{"compound": "monoclinic MgNb₂V₂O₈", "space_group": "C2", "method": "r²SCAN+U", "hole effective mass at 14° from [101] [m_e]": 4.8, "m*_h (∥ [101̄]) [m_e]": 13}
{"compound": "orthorhombic NaAuThSe₃", "space_group": "Cmcm", "method": "r²SCAN+rVV10", "m_h* (∥ a) [m_e]": 0.36, "m_h* (∥ c) [m_e]": 1.5, "hole eff. mass (b direction) [m_e]": 48}
{"compound": "orthorhombic NaO₂", "space_group": "Pbca", "method": "r2SCAN meta-GGA", "m_h* (∥ a) [m_e]": 4.1, "hole eff. mass (b direction) [m_e]": 5.6, "m_h* (∥ c) [m_e]": 6.0}
{"compound": "Cs2Pt(CN)4Cl2", "space_group": "C2/c", "method": "r2SCAN meta-GGA", "m_h* (∥ c) [m_e]": 4.2, "hole eff. mass (b direction) [m_e]": 10}
{"compound": "Cs2MnTe2", "space_group": "Ibam", "method": "r²SCAN+rVV10", "m_h* (∥ c) [m_e]": 2.9, "m_h* (∥ a) [m_e]": 3.0}
{"compound": "monoclinic Pa₂SeBr₈", "space_group": "C2/m", "method": "r²SCAN+rVV10", "hole eff. mass (b direction) [m_e]": 0.49, "m_h* (∥ a) [m_e]": 1.8}
{"compound": "rhombohedral CdInSbTe", "space_group": "R3m", "method": "r²SCAN+rVV10", "hole effective mass in the ab plane [m_e]": 0.28, "m_h* (∥ c) [m_e]": 1.2}
{"compound": "Tl2MnAuBr6", "space_group": "P1", "method": "r²SCAN+U+rVV10", "hole effective mass at 5° from [110] [m_e]": 0.98, "hole effective mass at 7° from [011̄] [m_e]": 1.4, "hole effective mass at 13° from [101̄] [m_e]": 4.5}